DFT results

r2SCAN+rVV10 gives (0001)-oriented wurtzite Al0.67Sc0.33N between shorted (110)-oriented molybdenum electrodes (8 cation planes thick, ordered alloy with zigzag chains of the rarer cation, at -1% biaxial strain, bcc Mo strained to fit the film, abrupt single-domain model) (remark: this method missed its lab check; the electrode is strained by up to 5.3%; includes any change in the interface's bonding) a ferroelectric modulation of the electron barrier height (polarisation away from minus towards the electrode) of 0.10 eV and a λ_eff of 0.004 Å. TASK on r2SCAN+rVV10 geometries gives a Pca2_1 Hf0.5Zr0.5O2(001) ferroelectric capacitor with Si-terminated CoSi2(001) electrodes under short-circuit boundary conditions (8 cation planes thick, ordered alloy, fluorite-type CoSi2 strained to fit the film, abrupt single-domain model, polarization counted from cubic fluorite, with 1 O added for each outermost cation at its top interface, at the top electrode) (remark: the same calculation in r2SCAN+rVV10 missed its lab check; the electrode is strained by up to 5.1%; an electrode reconstructed; includes any change in the interface's bonding) a ferroelectric modulation of the electron barrier height (polarisation away from minus towards the electrode) of 0.25 eV.